According to r2SCAN+U, Mg$_{4}$FeO$_{5}$ (space group No. 87) has a largest site-resolved magnetic moment of 3.42 μ_B, a net magnetization of 0.00 T and a ferromagnetic stabilization energy relative to the lowest competing magnetic order of -34 meV per magnetic atom.
According to Boltzmann equation in PET-MAD, on a structure that the potential relaxed and DFT didn't, calcite-type aluminium orthoborate (space group No. 167) (temperature: 300) has an average lattice thermal conductivity at 300 K from the Boltzmann transport equation with a machine-learned potential of 40.60 W m-1 K-1, a largest eigenvalue of the κ$_{l}$ tensor at 300 K (MLIP + BTE) of 41.00 W m-1 K-1, a MLIP-BTE phonon thermal conductivity at 300 K, minimised over all directions of 39.81 W m-1 K-1, a lattice thermal conductivity anisotropy ratio κ$_{max}$/κ$_{min}$ at 300 K (BTE, machine-learned potential) of 1.03, a directionally averaged lattice thermal conductivity κ$_{L}$ of the isotopically pure crystal at 300 K from the phonon BTE with an ML potential of 41.18 W m-1 K-1 and an average phonon linewidth as a percentage of frequency at 300 K from a BTE calculation with a machine learning potential (MLP) of 0.59 %.
At the r2SCAN+rVV10 level, Cs2AgVSe4 (space group Fddd) shows a modulus of elasticity in shear of 6 GPa and a Young's modulus of elasticity of 15 GPa.
At the Boltzmann equation in PET-MAD, on a structure that the potential relaxed and DFT didn't level, Be$_{7}$SiN$_{6}$ (space group No. 8) (temperature: 300) shows an average lattice thermal conductivity at 300 K from the Boltzmann transport equation with a machine-learned potential of 21.14 W m-1 K-1, a largest eigenvalue of the κ$_{l}$ tensor at 300 K (MLIP + BTE) of 23.81 W m-1 K-1, a MLIP-BTE phonon thermal conductivity at 300 K, minimised over all directions of 17.86 W m-1 K-1, a lattice thermal conductivity anisotropy ratio κ$_{max}$/κ$_{min}$ at 300 K (BTE, machine-learned potential) of 1.33, a directionally averaged lattice thermal conductivity κ$_{L}$ of the isotopically pure crystal at 300 K from the phonon BTE with an ML potential of 21.18 W m-1 K-1 and an average phonon linewidth as a percentage of frequency at 300 K from a BTE calculation with a machine learning potential (MLP) of 1.01 %.
According to DFT-r2SCAN, the HfNi$_{3}$(110) surface (space group No. 221) (spin polarization neglected) has a γ$_{surf}$ of 2.54 J/m^2.
According to DFT-r2SCAN, Li3BaYCd2Sb4 (space group P3m1) (temperature: 300) has a lattice contribution to the thermal conductivity at 300 K, maximized over direction (Boltzmann equation, r2SCAN functional) of 1.74 W m-1 K-1, a mean κ$_{lat}$ at 300 K with no phonon–isotope scattering (r2SCAN phonon BTE) of 1.52 W m-1 K-1, a Γ$_{4ph}$/Γ$_{total}$ of heat-carrying phonons at 300 K (r2SCAN, BTE) of 12.4 %, a cutoff MFP giving half of the total lattice thermal conductivity at 300 K by the BTE with the r2SCAN meta-GGA of 34.5 nm, a r2SCAN-BTE κ$_{l}$ ∥ a at 300 K of 1.74 W m-1 K-1 and a κ$_{ph}$(300 K) parallel to b from the Peierls–Boltzmann equation at the r²SCAN level of 1.74 W m-1 K-1.
At the DFT-r2SCAN level, BiCuTeSe (space group R3m) shows a magnetic moment of 0.00 μ_B/atom.
According to r2SCAN+rVV10, SiS2F12 (space group R-3) has a ρ of 2.59 g/cm3, a decomposition energy ΔE$_{d}$ (compound minus competing phases) of 14 meV per atom and a cohesive energy of 3.74 eV per atom.
According to DFT-PBEsol, Tl$_{2}$Sb$_{2}$O(PO$_{4}$)$_{2}$ (space group No. 14) has a formation enthalpy of -1.71 eV per atom.
At the DFT-r2SCAN level, ScInO (space group R-3m) shows a ρ of 5.52 g/cm3, a decomposition energy ΔE$_{d}$ (compound minus competing phases) of 102 meV per atom, a cohesive energy of 5.31 eV per atom and a density of states at the Fermi level of 0.44 per eV per atom.
According to r2SCANh, of the electrons alone, at long wavelengths, NdTiTaO$_{6}$ (space group No. 149) has a birefringence δ of 0.209 and a refractive index (RI) of 2.081.
According to r2SCAN+rVV10, the Nb$_{5}$AlSb$_{2}$(100) surface (space group No. 140) has a γ$_{surf}$ of 2.04 J/m^2.